When Sc2O2S in P-3m1 is calculated with DFT (PBEsol), the Debye temperature from elastic wave velocities is 632.2 K.

When potassium gold sulfide (KAuS) in #63 is calculated with DFT (PBEsol), the Debye temperature from elastic wave velocities is 132.0 K.

When potassium zinc nickel selenide (K₄ZnNiSe₄) in #12 is calculated with DFT (PBEsol), the Debye temperature from elastic wave velocities is 214.6 K.

We ran DFT (PBEsol) on intermetallic Sc₂ZrPt₃ in #71 and found that its Debye temperature from elastic wave velocities is 257.4 K.

When As1 Ga1 In1 P1 in #156 is calculated with DFT (PBEsol), the Debye temperature from elastic wave velocities is 307.2 K.

We ran DFT (PBEsol) on intermetallic Ta₇W in #65 and found that its Debye temperature from elastic wave velocities is 265.1 K.

When SrMgNI in P-6m2 is calculated with DFT (PBEsol), the Debye temperature from elastic wave velocities is 264.2 K.

We ran PET-OMat-S (machine-learned potential) on Mg1 Pb2 S1 Sn1 Te3 in #6 and found that its Debye temperature from elastic wave velocities is 163.0 K.

We ran DFT (PBEsol) on Be2Cd3Te5 in I-4m2 and found that its Debye temperature from elastic wave velocities is 202.6 K.

We ran DFT (PBEsol) on barium nickel zinc hydride (BaNiZnH₆) in #187 and found that its Debye temperature from elastic wave velocities is 424.9 K.

When indium bismuth sulfide (In₂BiS) in #166 is calculated with HSE06 hybrid DFT (remark: doubtful: it relaxed to a cell whose proportions differ from the given one's by over 8%), the Debye temperature from elastic wave velocities is 141.1 K.

When magnesium silver tin sulfide (MgAg₂SnS₄) in #82 is calculated with r2SCAN meta-GGA, the Debye temperature from elastic wave velocities is 219.2 K.

When intermetallic WMoRu₂ in #139 is calculated with DFT (PBEsol), the Debye temperature from elastic wave velocities is 428.8 K.

When C2 Si1 Ti1 in #115 is calculated with DFT (PBEsol), the Debye temperature from elastic wave velocities is 592.8 K.

We ran MACE-MPA-0 (machine-learned potential) on InGa6As4Sb3 in Cm and found that its Debye temperature from elastic wave velocities is 242.1 K.

We ran DFT (PBEsol) on intermetallic VIr₅ in #65 and found that its Debye temperature from elastic wave velocities is 463.0 K.

We ran DFT (PBEsol) on intermetallic V₂TaSn in #63 and found that its Debye temperature from elastic wave velocities is 365.4 K.

We ran DFT (PBEsol) on Ge3 Hf1 O12 Sr4 in #2 and found that its Debye temperature from elastic wave velocities is 510.1 K.

When FrInSe2 in R-3m is calculated with DFT (PBEsol), the Debye temperature from elastic wave velocities is 170.7 K.

We ran DFT (PBEsol) on intermetallic Sc₂RuNi in #225 and found that its Debye temperature from elastic wave velocities is 400.8 K.

When ScInO3 in Pna21 is calculated with MACE-MPA-0+D3(BJ) (machine-learned potential), the Debye temperature from elastic wave velocities is 527.8 K.

When gold copper aluminum oxide (AuCuAl₂O₄) in #187 is calculated with DFT (PBEsol), the Debye temperature from elastic wave velocities is 493.8 K.

When F1 Na1 Ra1 S1 in #129 is calculated with DFT (PBEsol), the Debye temperature from elastic wave velocities is 230.9 K.

We ran r2SCAN meta-GGA on intermetallic Mo₃Ni₂ in #12 and found that its Debye temperature from elastic wave velocities is 452.8 K.